Simulation summary

[r2SCAN] W diffusion along the Σ7 (0001) twist grain boundary in hcp Ru (remark: this method missed its lab check): segregation energy relative to the most stable site in bulk Ru (negative = favourable) = -0.13 eV
[RPBE] Mo diffusion along the coincidence interface of Ru(0001) with O-terminated α-quartz SiO2(0001), 13:4 surface unit cells, twist angle 13.9°, in-plane strain in SiO2 of -0.9% and -0.9% (remark: the same calculation in r2SCAN missed its lab check; an idealized interface; metastable, as the host can rebuild around the defect): segregation energy relative to the most stable site in bulk Ru (negative = favourable) = -1.01 eV
[r2SCAN] Ge diffusion along the coincidence interface of Ru(0001) with Ti-terminated TiN(111), matched at 16:13 surface cells, rotated by 13.9°, TiN strained by 0.3% and 0.3% (remark: this method missed its lab check; an idealized interface): segregation energy relative to the most stable site in bulk Ru (negative = favourable) = -0.69 eV
[RPBE] W diffusion along the coincidence interface of Ru(0001) with Ta-terminated WC-type TaN(0001), 16:13 surface unit cells, twist angle 13.9°, in-plane strain in TaN of 2.2% and 2.2% (remark: the same calculation in r2SCAN missed its lab check; an idealized interface; metastable, as the host can rebuild around the defect): segregation energy relative to the most stable site in bulk Ru (negative = favourable) = -0.12 eV